Calculated properties

We ran r²SCAN50 on CaCdMo2O8 (I-4, No. 82) (using the SrCaMo2O8 cell parameters) and found that its calculated band gap is 7.34 eV. We ran HSE06 on AsGa2In3P4 (I-4m2, No. 119) and found that its calculated band gap is 1.44 eV. We ran HSE06 on HfSn2S3Se3 (R3) and found that its calculated band gap is 1.13 eV. When Bi4Sb2Se3 (P-3m1, No. 164) is calculated with HSE12, the calculated band gap is 0.83 eV. When Al3NiPtRh (I4/mmm, No. 139) is calculated with SCAN+rVV10, the calculated band gap is 0.00 eV. We ran HSE06 on Co3Ni2PtW2 (Pmm2, No. 25) and found that its calculated band gap is 0.00 eV. When MgCdSeTe (R3m) (+2% biaxial strain in the (10-10) plane, other dimensions held) is calculated with HSE06, the calculated band gap is 1.63 eV. When RuPt8 (I4/mmm) is calculated with PBEsol, the calculated band gap is 0.00 eV. When Hf3N4Y (P63/mmc, No. 194) is calculated with HSE06, the calculated band gap is 0.00 eV. When Lu2SSe2 (Immm, No. 71) (+2% [001] uniaxial strain, lateral dimensions fixed) is calculated with PBEsol, the calculated band gap is 0.72 eV. We ran optB88-vdW on Au2Ba3OSr (Cmmm, No. 65) and found that its calculated band gap is 0.00 eV. We ran GW (G₀W₀@HSE06) on Al4Ga2P7Sc (Imm2, No. 44) and found that its calculated band gap is 2.11 eV.